Computed values

When orthorhombic KCaAsO₄·8H₂O in Amm2, No. 38 is calculated with HSE06, the theoretical band gap is 6.4 eV.
We ran r²SCAN+rVV10 on orthorhombic AlS₃Ti in Fddd, No. 70 and found that its volume is 18 Å³/atom.
When monoclinic AgAl₂CuS₄ in Pc, No. 7 is calculated with r²SCAN, the volume is 20 Å³/atom.
We ran r²SCAN on RbN in P-1 and found that its volume is 38 Å³/atom.
We ran r²SCAN on orthorhombic Cu₃Ni₃Te in Amm2, No. 38 (remark: the magnetic order is undecided) and found that its largest atomic moment is 0.56 μB, its magnetisation is 0.00 T, its size of the spin polarisation at Fermi level is 0.00 % and its lead of parallel spins over the best other order is -1 meV per magnetic atom.
When monoclinic BiKNa₂O₄ in P2/c, No. 13 is calculated with QSGW, the least direct gap by QSGW is 4.57 eV.
When AlFe₂O₄ spinel in Fd-3m, No. 227 is calculated with r²SCAN+U, the largest atomic moment is 3.77 μB, the magnetisation is 0.00 T and the lead of parallel spins over the best other order is -4 meV per magnetic atom.
We ran r²SCAN on rhombohedral Os₅ScTa₃Zr in R3m, No. 160 and found that its bulk modulus is 264 GPa.
We ran r²SCAN on HfMnNiZn2Ge4 in P4/nmm and found that its largest atomic moment is 3.54 μB, its magnetisation is 0.00 T, its size of the spin polarisation at Fermi level is 0.00 % and its lead of parallel spins over the best other order is -55 meV per magnetic atom.
We ran r²SCAN on a (0001) slab of trigonal Al₂C₃OTi₂ in P-3m1, No. 164 and found that its surface energy is 1.6 J/m2.
When spinel Se₄Y₂Zn is calculated with r²SCAN+rVV10, the net magnetic moment is 0.0 μB/atom.
When orthorhombic B₃CuNb₅ in Pmmn, No. 59 is calculated with r²SCAN, the net magnetic moment is 0.0 μB/atom.
We ran the learned potential PET-MAD, at its own relaxed structure and not DFT's on monoclinic Al₃Ge₂Sr in C2/m, No. 12 and found that its volume in a learned potential, at its own relaxed structure is 22.18 Å³ per atom, its formation energy in a learned potential, at its own relaxed structures is -0.369 eV per atom and its energy above rivals in a learned potential, at its own relaxed structures is 50 meV per atom.
When bcc Tc is calculated with r²SCAN, the density is 11.30 g/cm³, the cohesive energy is 6.03 eV/atom and the states at Fermi level is 1.325 per eV per atom. When Tc (P63/mmc) is measured, the density is 11.49 g/cm³ (given as specific gravity). When Tc (hcp, P63/mmc) is measured, the cohesive energy is 649 kJ/mol, or 6.73 eV per atom (heat of atomization at 298 K).
We ran r²SCANh on monoclinic BaCu₃O₄ in P2/m, No. 10 and found that its formation energy is -1.2 eV/atom.
We ran r²SCANh on monoclinic Cr₃H₁₂K₂Na in C2/c, No. 15 and found that its theoretical least direct gap is 3.04 eV, its density is 2.21 g/cm³ and its energy above competing phases is 22 meV/atom.